Calculated properties

rhombohedral Po3Bi2 (R-3m, #166)
functional: r2SCAN+D3(BJ)
lattice constant a: 4.499 Å
lattice constant c: 31.41 Å
density: 9.456 g/cm³
mean distance to the nearest neighbour: 3.187 Å

α-Bi2O3, +2% strain applied along the [100] axis
functional: GW (G0W0 from HSE06)
calculated band gap: 3.38 eV
lab value: unstrained Bi2O3 (α, monoclinic, P21/c): band gap = 2.85 eV